DFT results

- Be3CdTe4 in P-43m, on the lattice of Be3ZnTe4: HSE06 (remark: without LO-TO splitting) highest Γ-point phonon frequency 512 1/cm
- cubic antiperovskite Sr3GeO: PBEsol (remark: without LO-TO splitting) highest Γ-point phonon frequency 278 1/cm
- yttrium titanium nitride (YTi2N3) in I4/mmm, external pressure of 1.5 GPa: r²SCAN (remark: without LO-TO splitting) highest Γ-point phonon frequency 612 1/cm
- NbMnPt2 intermetallic in I4/mmm: r²SCAN (remark: not the ground state; without LO-TO splitting) highest Γ-point phonon frequency 225 1/cm